Computed values

Q: What does HSE06 with spin-orbit coupling where it matters, at 300 K give for AgMn3Cl8 in C2/m (remark: without spin-orbit coupling)?
A: The electron density-of-states effective mass (HSE06) is 2.02 m₀.

Q: What does HSE06 with spin-orbit coupling where it matters, at 300 K give for CuGeAsS in No. 160?
A: The electron density-of-states effective mass (HSE06) is 0.12 m₀.

Task: estimate the HSE06 with spin-orbit coupling where it matters, at 300 K result for Ga₄ZnSb₄Te in No. 160 (carriers: electrons).
Answer: electron density-of-states effective mass (HSE06) 0.11 m₀

Task: estimate the HSE06 with spin-orbit coupling where it matters, at 300 K result for Ge₂Te₃ in No. 2 (carriers: electrons).
Answer: electron density-of-states effective mass (HSE06) 0.93 m₀